When an N atom (in C11H22HfN3; bonded to 2 C and Hf, and to Si of the surface; one of 2 alike) of reacted HfCp(NMe2)3 (split into C11H22HfN3 (on N and Si) and H (on N)) on clean β-Si$_{3}$N$_{4}$(0001) slab (surface concentration Γ = 0.67 nm⁻²) is calculated with r2SCAN ΔSCF on r2SCAN+rVV10 geometries (remark: not checked against measurements; the surface is metastable, as it has a lower form; other products may be lower), the core-level N 1s binding-energy shift (relative to N bonded to 2 C and Hf in gaseous HfCp(NMe2)3, a mean over 3 such atoms) is 1.75 eV, the initial-state part of the N 1s shift (relative to N bonded to 2 C and Hf in gaseous HfCp(NMe2)3, a mean over 3 such atoms) is 2.78 eV and the final-state (screening) part of the N 1s shift (relative to N bonded to 2 C and Hf in gaseous HfCp(NMe2)3, a mean over 3 such atoms) is -1.03 eV.
We ran HSE06 at r2SCAN's lattice on Mg-site Li adjacent to interstitial H in rock-salt magnesium monoxide (q = 0, point group Cs) and found that its bond length H-O (at the defect) is 0.969 Å, its distance H···O (to the nearest acceptor that the defect's H faces) is 2.024 Å and its bond length Li-H (at the defect) is 1.740 Å.
When wurtzite ZnO with Ca on 8.33% of the cation sites ((0001) film at 0% biaxial strain, one quasi-random Zn44Ca4O48 cell, uniform polarization reversal through the layered hexagonal structure) is calculated with r2SCAN meta-GGA (remark: the same calculation in r2SCAN+rVV10 missed its lab check; real films switch at far lower fields), the intrinsic coercive field from the path's steepest slope (forward) is 26.1 MV/cm and the intrinsic coercive field from the path's steepest slope (backward) is 26.1 MV/cm.
When inward migration of phosphorus at the stepped (211) surface of iridium (1.4 P atoms per nm², from the lowest-energy adsorption site to the lowest-energy subsurface site at depth ≤ 2.15 Å) is calculated with BEEF-vdW on rescaled rev-vdW-DF2 geometries (remark: not checked against measurements; the saddle leads to a state with a displaced host atom), the overall barrier (without zero-point energy) is 2.65 eV.
When perovskite CaTiO3 with 1 Bi for Ca and 1 Na for Ca in 8 formula units (lowest arrangement found, stress-free, space group Pm) is calculated with DD-PBE0 on r2SCAN+rVV10 geometries (remark: not checked against measurements), the calculated band gap is 3.36 eV.
When an interstitial H atom near the interface of a GeO$_{2}$ layer on Ge(001) (interface 2, 0.3 Å deep in a-GeO$_{2}$, charge +1 with 1 O neighbours, charge -1 with 1 Ge neighbours, Fermi energy at the germanium valence-band top, H$_{2}$-molecule reservoir) is calculated with r2SCAN meta-GGA (remark: one site in one model; not checked against measurements), the formation energy (charge +1) is -0.19 eV.
We ran rev-vdW-DF2 on the reaction Ru(C2H5)Cp(CO)2* → Ru(C2H5)(CO)2* + (Cp)* on Ru(0001) precovered with 10.1 O per nm² (simulation cell of 1.59 nm² in the surface plane) (remark: this method missed its lab check on clean surfaces' barriers; a lower path may have been missed; DFT didn't follow the whole path) and found that its activation barrier from the adsorbed reactant is 1.75 eV and its energy of the transition state relative to the gas-phase reactant is 0.52 eV.
When the ligand transfer F* + SiCl2(CH3)2 → Cl* + SiFCl(CH3)2, which hands Cl to the added Zn atom (originally bonded to 5 F) on ZnF$_{2}$(110) carrying one additional ZnF$_{2}$ formula unit (lateral cell area of 1.65 nm²) is calculated with rev-vdW-DF2//r2SCAN+rVV10 (remark: not checked against measurements), the adsorption energy before reaction (negative if bound) is -0.94 eV, the reaction energy (from the separated reactants to the adsorbed products, before desorption) is -1.66 eV and the reaction energy (from the separated reactants to the separated products, in the surface's lowest form found) is -0.86 eV.
We ran rev-vdW-DF2 on CH$_{2}$CHCC on the mixed aluminum/ruthenium-terminated RuAl (110) surface (remark: this method missed its lab check) and found that its formation energy (against CH4(g) and H2(g)) is 4.18 eV.
We ran r2SCAN meta-GGA on H_i defect in amorphous In-Sn oxide, cation ratio In:Sn = 9:1 (N = 153 atoms, sample 6) (remark: a learned potential made the glass; not checked against measurements; the RPA puts such levels lower in energy) and found that its transition level below conduction band (+1/-1, between each charge's most stable site, counting only the hydride at -1) is -1.69 eV.
When interstitial C at the perfect 60° dislocation in C [Fd-3m] (Burgers vector 1/2⟨110⟩, line along ⟨110⟩, glide plane (111), core structure: glide set, with a 5/7 ring and its core atoms paired along the line, one defect per 10.1 Å of line) is calculated with HSE06 on r2SCAN geometries (remark: not checked against measurements), the transition level above the bulk valence band (0/-1, in the bulk) is 4.22 eV.
We ran HSE06-D3(BJ)//r2SCAN+rVV10 on the ligand transfer F* + AlCl3 → Cl* + AlFCl2, which hands Cl to a top In atom (originally bonded to 6 F) on InF$_{3}$(01$\bar{1}$2) (lateral cell area of 1.17 nm²) (remark: not checked against measurements) and found that its energy of the most strongly bound state found (relative to the separated reactants) is -3.10 eV and its reaction energy (from the most strongly bound state found to the separated products) is 2.50 eV.
When O-site S adjacent to Hf-site Sc in baddeleyite-type hafnium(IV) oxide (O site (3 × Hf, 2.04–2.14 Å), q = +1) is calculated with r2SCAN meta-GGA (remark: such values missed their lab check, which had only other elements), the initial-state Hf 4f binding-energy shift from the perfect crystal (one atom 2.9 Å from the defect's centre) is 0.37 eV, the initial-state Hf 4f binding-energy shift from the perfect crystal (one atom 3.0 Å from the defect's centre) is 0.26 eV, the initial-state Hf 4f binding-energy shift from the perfect crystal (one atom 3.2 Å from the defect's centre) is 0.35 eV and the initial-state Hf 4f binding-energy shift from the perfect crystal (one atom 5.4 Å from the defect's centre) is 0.38 eV.
When interstitial N next to interstitial N in wurtzite AlN [P63mc] (charge -1, spin 1/2, about C1 symmetry, nucleus: N with 4 Al at 1.84 to 2.00 Å, 2.32 Å from the atom with the most spin) is calculated with PBEsol on HSE06 geometries, the isotropic ¹⁴N hyperfine coupling a is 24.3 MHz, the axial ¹⁴N hyperfine coupling b (A∥ = a + 2b) is 5.29 MHz, the quadrupole coupling eQVzz/h of ¹⁴N is 0.52 MHz and the net spin on the atom (in its Voronoi cell) is 0.107 electrons.
We ran r2SCAN+rVV10 on perovskite BaTiO3 with 4 Ca for Ba and 4 Zr for Ti in 8 formula units (one quasi-random cell, stress-free) (remark: not checked against measurements; the perovskite cell's tilts and polarity may come from its cation order) and found that its energy relative to 0.5 perovskite BaTiO3 + 0.5 perovskite CaZrO3 is 190.7 meV per formula unit.
When an ordered monolayer of the carboxylic acid C7H6O2 (R-COOH → RCOO* + H*, R = phenyl, H* on a surface anion) on clean rutile SnO$_{2}$(110) is calculated with r2SCAN+rVV10 on rev-vdW-DF2 geometries (remark: not checked against measurements; sensitive to the slab's thickness; a small difference, which magnifies errors), the reaction energy per added molecule (on going from 2.33 to 3.11 per nm², negative if favourable) is -2.3 eV and the reaction energy per added molecule (on going from 3.11 to 4.66 per nm², negative if favourable) is -1.9 eV.
When antisite C on the Si sublattice adjacent to Si-site Mg in 4H-carborundum (4H polytype, charge -1, spin 1/2, on the quasi-cubic site of Si and the quasi-cubic site of Si, about C1 symmetry, nucleus: C with 3 Si at 1.82 to 1.83 Å and 1 Mg at 2.08 Å, 3.42 Å from the atom with the most spin) is calculated with HSE06 hybrid DFT (remark: rough, as it's sensitive to the k-mesh), the isotropic ¹³C hyperfine coupling a is 5.26 MHz and the axial ¹³C hyperfine coupling b (A∥ = a + 2b) is 2.95 MHz.
When Al-site Ga adjacent to Al-site Mg in sapphire (aluminum(III) oxide) (charge +1, spin 1, about C1 symmetry, nucleus: O with 3 Al at 1.86 to 2.04 Å, 6.17 Å from the atom with the most spin) is calculated with HSE06 hybrid DFT, the isotropic ¹⁷O hyperfine coupling a is -22.4 MHz, the axial ¹⁷O hyperfine coupling b (A∥ = a + 2b) is -52.3 MHz, the quadrupole coupling eQVzz/h of ¹⁷O is -11.5 MHz, the field-gradient asymmetry η is 0.24, the net spin on the atom (in its Voronoi cell) is 0.659 electrons and the net s spin on the atom (in its PAW sphere) is 0.010 electrons.
We ran ωB97X-D3(BJ) on the product complex for the gas-phase protonolysis reaction Si(OCH$_{3}$)$_{2}$(OH)$_{2}$ + H$_{2}$O → Si(OCH$_{3}$)(OH)$_{3}$ + CH$_{3}$OH (S = 0) and found that its H-O distance (bond that the reaction forms) is 0.97 Å and its H-O Mayer bond order (bond that the reaction forms) is 0.95.
When an In atom (bonded to 4 O; 3.64 Å from the defect) at an O vacancy (charge 0; the missing O was bonded to 2 In and 2 Zn; nearest metals In at 1.6 Å, In at 1.8 Å, Zn at 2.3 Å, Zn at 2.5 Å and Zn at 3.2 Å) in amorphous In-Ga-Zn-O (In:Ga:Zn = 3:1:1) is calculated with r2SCAN meta-GGA (remark: not checked against measurements; a learned potential made the glass; includes a lasting rearrangement of the glass; with the core hole its sign may differ), the initial-state In 1s binding-energy shift (relative to its element's mean in the defect-free film) is 0.59 eV and the initial-state In 1s binding-energy shift (relative to the same atom without the defect) is 0.15 eV.
When the reaction Si2H6(g) → SiH3* + SiH3* (dissociative adsorption; SiH3 goes to the Ge atom and SiH3 to the Ga atom) at the two atoms of one dimer (bare Ge and bare Ga) on otherwise hydrogen-covered germanium (001)-(2×1) surface (2.56 nm² slab cell) is calculated with rev-vdW-DF2//r2SCAN+rVV10 (remark: r2SCAN+rVV10 missed its lab check on barriers), the activation barrier (from the adsorbed state) is 0.63 eV, the transition-state energy (relative to the separated reactants) is 0.27 eV, the reverse barrier is 1.44 eV and the overall barrier (largest rise from any state to a later one) is 0.63 eV.
We ran RPBE on r2SCAN geometries on beryllium in place of an tantalum atom in amorphous Ru$_{37}$Ta$_{37}$N$_{26}$ (mean of the per-site values) (remark: not checked against measurements; a learned potential made the glass; only 2 sites gave a value) and found that its substitution energy (against bulk Be and bulk Ta) is 1.54 eV.
We ran r2SCAN+rVV10 on Na/1H-WSe$_{2}$ monolayer with one upper-face Se monovacancy (one Na atom, no substrate) (at its adsorption site for approach from above) and found that its shortest Na-Se distance is 3.24 Å.
When vacancy-mediated Sc diffusion in zirconium(IV) carbide [Fm$\bar{3}$m] (Zr-substitutional, in a pair with V_Zr, rich limits at Δμ$_{i}$ = 0 or zero vacancy formation energy, whichever is reached first, without other compounds) is calculated with RPBE on r2SCAN geometries (remark: the same calculation in r2SCAN missed its lab check; a lower path may be missing; diffusion in real samples may be far faster), the activation energy of diffusion with equilibrium vacancies (Zr-rich) is 10.97 eV and the activation energy of diffusion with equilibrium vacancies (C-rich) is 10.10 eV.